Computed values

Cu (space group Fm-3m), randomly placed Pd atoms on Cu sites, 5.8 per 100 lattice sites, atoms at rest, averaged over directions
functional: r2SCAN + Kubo-Greenwood on PBEsol geometries
residual resistivity: 4.1 μΩ cm
residual resistivity per defect concentration: 0.71 μΩ cm per % of sites

molybdenum (space group No. 229), randomly placed Zn atoms on Mo sites, 3.0 per 100 lattice sites, atoms at rest, averaged over directions
functional: PBEsol + Kubo-Greenwood
residual resistivity: 18.9 μΩ cm
residual resistivity per defect concentration: 6.3 μΩ cm per % of sites

W (space group Im-3m), randomly placed Ru atoms on W sites, 3.0 per 100 lattice sites, atoms at rest, averaged over directions
functional: LDA + Kubo-Greenwood on PBEsol geometries
residual resistivity: 10.0 μΩ cm
residual resistivity per defect concentration: 3.3 μΩ cm per % of sites

copper dialuminide (space group No. 140), randomly placed Rh atoms on Cu sites, 11.9 per 100 lattice sites, or 36% of the Cu sites, atoms at rest, averaged over directions
functional: LDA + Kubo-Greenwood on PBEsol geometries
residual resistivity: 22.0 μΩ cm
residual resistivity per defect concentration: 1.8 μΩ cm per % of sites